Calculations on an O atom (bonded to 1 In, 1 Ga and 1 Zn; 3.72 Å from the defect) at interstitial H (charge -1; as a hydroxyl; nearest metals Zn at 2.4 Å, Zn at 2.5 Å, In at 2.7 Å, In at 2.8 Å and Ga at 3.2 Å) in non-crystalline InGaZnO4 formed by cooling at 270 kelvin per picosecond with DFT-r2SCAN (remark: not checked against measurements; a learned potential made the glass; metals trap two of the electrons, and in HSE06 such forms are almost never as stable as charge +1; without the cell's charged background, about 0.2 eV higher per unit of positive charge; with the core hole its sign may differ) yield an initial-state ΔBE(O 1s) vs. the O mean in the defect-free film of 0.06 eV and an O 1s binding energy shift in the initial-state approximation, relative to the same atom without the defect of 0.12 eV.
With DFT-r2SCAN, we obtain for an O atom (bonded to 1 In and 4 Zn; to 1 In and 3 Zn without the defect; 3.36 Å from the defect) at an O vacancy (charge +2; the missing O was bonded to 2 In and 2 Zn; nearest metals In at 1.6 Å, Zn at 2.8 Å, In at 2.8 Å, Zn at 3.2 Å and Zn at 3.2 Å) in amorphous indium-zinc oxide (1:3 In:Zn) (remark: not checked against measurements; a learned potential made the glass; includes a lasting rearrangement of the glass; without the cell's charged background, about 0.2 eV higher per unit of positive charge; with the core hole its sign may differ) an initial-state ΔBE(O 1s) vs. the O mean in the defect-free film of 0.48 eV and an O 1s binding energy shift in the initial-state approximation, relative to the same atom without the defect of 0.17 eV.
Calculations on an O atom (bonded to 1 In and 2 Ga; 3.74 Å from the defect) at interstitial H (charge +1; as a hydroxyl; nearest metals Ga at 2.4 Å, In at 2.6 Å, In at 2.6 Å, In at 2.9 Å and In at 3.2 Å) in amorphous indium-gallium oxide (1:1 In:Ga) with DFT-r2SCAN (remark: not checked against measurements; a learned potential made the glass; without the cell's charged background, about 0.2 eV higher per unit of positive charge; with the core hole its sign may differ) yield an initial-state ΔBE(O 1s) vs. the O mean in the defect-free film of -0.22 eV and an O 1s binding energy shift in the initial-state approximation, relative to the same atom without the defect of 0.15 eV.
Calculations on an O atom (bonded to 3 In; 2.91 Å from the defect) at interstitial H (charge -1; as H on metal; nearest metals Zn at 1.8 Å, In at 1.9 Å, Zn at 3.0 Å, Zn at 3.1 Å and In at 3.2 Å) in amorphous multicomponent oxide with In, Ga and Zn cations in a mole ratio of 4:2:3 with DFT-r2SCAN (remark: not checked against measurements; a learned potential made the glass; usually not the lowest form at this charge; without the cell's charged background, about 0.2 eV higher per unit of positive charge; with the core hole its sign may differ) yield an initial-state ΔBE(O 1s) vs. the O mean in the defect-free film of -0.56 eV and an O 1s binding energy shift in the initial-state approximation, relative to the same atom without the defect of -0.16 eV.
With DFT-r2SCAN, we obtain for an O atom (bonded to 4 Zn; 3.94 Å from the defect) at interstitial H (charge -1; as H on metal; nearest metals Zn at 1.7 Å, Zn at 1.8 Å, Zn at 2.6 Å, Zn at 3.3 Å and Zn at 3.3 Å) in amorphous Ga-Zn oxide (Ga:Zn = 1:5) (remark: not checked against measurements; a learned potential made the glass; usually not the lowest form at this charge; without the cell's charged background, about 0.2 eV higher per unit of positive charge; with the core hole its sign may differ) an initial-state ΔBE(O 1s) vs. the O mean in the defect-free film of -0.23 eV and an O 1s binding energy shift in the initial-state approximation, relative to the same atom without the defect of -0.12 eV.
With DFT-r2SCAN, we obtain for an O atom (bonded to 3 Zn; 2.01 Å from the defect) at interstitial H (charge +1; as a hydroxyl; nearest metals Ga at 2.4 Å, Ga at 2.5 Å, Zn at 2.8 Å, Zn at 2.9 Å and Zn at 3.3 Å) in amorphous gallium-zinc oxide (2:1 Ga:Zn) (remark: not checked against measurements; a learned potential made the glass; includes a lasting rearrangement of the glass; without the cell's charged background, about 0.2 eV higher per unit of positive charge; with the core hole its sign may differ) an initial-state ΔBE(O 1s) vs. the O mean in the defect-free film of -0.69 eV and an O 1s binding energy shift in the initial-state approximation, relative to the same atom without the defect of 0.54 eV.
With DFT-r2SCAN, we obtain for an O atom (bonded to 3 Ga; 2.51 Å from the defect) at interstitial H (charge -1; as a hydroxyl; nearest metals Zn at 2.4 Å, Ga at 2.4 Å, Ga at 2.9 Å, Ga at 3.1 Å and Ga at 3.6 Å) in amorphous gallium-zinc oxide (5:1 Ga:Zn) (remark: not checked against measurements; a learned potential made the glass; metals trap two of the electrons, and in HSE06 such forms are almost never as stable as charge +1; includes a lasting rearrangement of the glass; without the cell's charged background, about 0.2 eV higher per unit of positive charge; with the core hole its sign may differ) an initial-state ΔBE(O 1s) vs. the O mean in the defect-free film of -0.03 eV and an O 1s binding energy shift in the initial-state approximation, relative to the same atom without the defect of 0.54 eV.
Calculations on an O atom (neighbours In at 2.04 Å (which has 5 O), In at 2.07 Å (5 O), In at 2.08 Å (5 O)) in amorphous In-Ga-Zn oxide (In:Ga:Zn = 3:1:2) (defect-free, quenched sample 3) with DFT-r2SCAN (remark: not checked against measurements; a learned potential made the glass) yield an initial-state ΔBE(O 1s) vs. the O mean in the defect-free film of -0.43 eV.
Calculations on an O atom (bonded to 2 Ga and 1 Zn; to 1 In, 2 Ga and 1 Zn without the defect; 3.70 Å from the defect) at an O vacancy holding one H (charge -1; as H on metal; the missing O was bonded to 1 In, 1 Ga and 1 Zn; nearest metals In at 2.0 Å, Zn at 2.1 Å, Ga at 2.6 Å, Ga at 3.2 Å and Zn at 3.5 Å) in amorphous multicomponent oxide with In, Ga and Zn cations in a mole ratio of 1:2:1 with DFT-r2SCAN (remark: not checked against measurements; a learned potential made the glass; metals trap two of the electrons, and in HSE06 such forms are almost never as stable as charge +1; includes a lasting rearrangement of the glass; without the cell's charged background, about 0.2 eV higher per unit of positive charge; with the core hole its sign may differ) yield an initial-state ΔBE(O 1s) vs. the O mean in the defect-free film of -0.08 eV and an O 1s binding energy shift in the initial-state approximation, relative to the same atom without the defect of 0.01 eV.
With DFT-r2SCAN, we obtain for an O atom (bonded to 4 In; 2.86 Å from the defect) at an O vacancy holding two H (charge +2; as one H on metal and a hydroxyl; the missing O was bonded to 2 In and 2 Zn; nearest metals Zn at 1.9 Å, In at 2.2 Å, In at 2.2 Å, Zn at 2.6 Å and Zn at 3.5 Å) in amorphous multicomponent oxide with In, Ga and Zn cations in a mole ratio of 2:1:1 (remark: not checked against measurements; a learned potential made the glass; without the cell's charged background, about 0.2 eV higher per unit of positive charge; with the core hole its sign may differ) an initial-state ΔBE(O 1s) vs. the O mean in the defect-free film of 0.20 eV and an O 1s binding energy shift in the initial-state approximation, relative to the same atom without the defect of 0.21 eV.
Calculations on an O atom (bonded to 3 In; 3.41 Å from the defect) at interstitial H (charge -1; as a hydroxyl; nearest metals In at 2.2 Å, In at 2.4 Å, In at 2.5 Å, In at 3.0 Å and In at 3.4 Å) in glassy In2O3 with DFT-r2SCAN (remark: not checked against measurements; a learned potential made the glass; it may ionize in a larger cell; metals trap two of the electrons, and in HSE06 such forms are almost never as stable as charge +1; without the cell's charged background, about 0.2 eV higher per unit of positive charge; with the core hole its sign may differ) yield an initial-state ΔBE(O 1s) vs. the O mean in the defect-free film of 0.00 eV and an O 1s binding energy shift in the initial-state approximation, relative to the same atom without the defect of 0.02 eV.
With DFT-r2SCAN, we obtain for an O atom (bonded to 4 Zn; 3.49 Å from the defect) at an O vacancy (charge +2; the missing O was bonded to 2 In and 2 Zn; nearest metals Zn at 2.0 Å, Zn at 2.4 Å, In at 2.4 Å, In at 2.7 Å and Zn at 3.0 Å) in amorphous In-Ga-Zn oxide (In:Ga:Zn = 5:1:6) (remark: not checked against measurements; a learned potential made the glass; without the cell's charged background, about 0.2 eV higher per unit of positive charge; with the core hole its sign may differ) an initial-state ΔBE(O 1s) vs. the O mean in the defect-free film of 0.15 eV and an O 1s binding energy shift in the initial-state approximation, relative to the same atom without the defect of 0.25 eV.
Calculations on an O atom (bonded to 1 In, 1 Ga and 1 Zn; to 1 In, 2 Ga and 1 Zn without the defect; 3.87 Å from the defect) at an O vacancy (charge +2; the missing O was bonded to 1 In, 1 Ga and 1 Zn; nearest metals In at 2.2 Å, Ga at 2.5 Å, Zn at 2.7 Å, Zn at 3.0 Å and Ga at 3.8 Å) in amorphous In-Ga-Zn oxide (In:Ga:Zn = 1:3:2) with DFT-r2SCAN (remark: not checked against measurements; a learned potential made the glass; includes a lasting rearrangement of the glass; without the cell's charged background, about 0.2 eV higher per unit of positive charge; with the core hole its sign may differ) yield an initial-state ΔBE(O 1s) vs. the O mean in the defect-free film of -0.38 eV and an O 1s binding energy shift in the initial-state approximation, relative to the same atom without the defect of -0.43 eV.
Calculations on an O atom (bonded to 3 In and 1 Zn; 3.23 Å from the defect) at interstitial H (charge +1; as a hydroxyl; nearest metals Zn at 2.5 Å, Zn at 2.6 Å, In at 2.8 Å, Zn at 2.9 Å and Zn at 3.0 Å) in amorphous multicomponent oxide with In, Ga and Zn cations in a mole ratio of 2:1:2 with DFT-r2SCAN (remark: not checked against measurements; a learned potential made the glass; without the cell's charged background, about 0.2 eV higher per unit of positive charge; with the core hole its sign may differ) yield an initial-state ΔBE(O 1s) vs. the O mean in the defect-free film of 0.33 eV and an O 1s binding energy shift in the initial-state approximation, relative to the same atom without the defect of 0.13 eV.
With DFT-r2SCAN, we obtain for an O atom (bonded to 4 Ga; 3.99 Å from the defect) at interstitial H (charge +1; as a hydroxyl; nearest metals Ga at 2.3 Å, Zn at 2.5 Å, Ga at 2.5 Å, Ga at 2.5 Å and Zn at 2.8 Å) in amorphous In-Ga-Zn oxide (In:Ga:Zn = 1:4:1) (remark: not checked against measurements; a learned potential made the glass; without the cell's charged background, about 0.2 eV higher per unit of positive charge; with the core hole its sign may differ) an initial-state ΔBE(O 1s) vs. the O mean in the defect-free film of 0.21 eV and an O 1s binding energy shift in the initial-state approximation, relative to the same atom without the defect of 0.10 eV.
Calculations on an O atom (bonded to 4 Zn; 3.24 Å from the defect) at an O vacancy (charge 0; the missing O was bonded to 4 Zn; nearest metals Zn at 1.7 Å, Zn at 1.8 Å, Zn at 2.0 Å, Zn at 2.1 Å and Zn at 2.8 Å) in amorphous In-Ga-Zn oxide (In:Ga:Zn = 1:1:4) with DFT-r2SCAN (remark: not checked against measurements; a learned potential made the glass; with the core hole its sign may differ) yield an initial-state ΔBE(O 1s) vs. the O mean in the defect-free film of 0.03 eV and an O 1s binding energy shift in the initial-state approximation, relative to the same atom without the defect of -0.06 eV.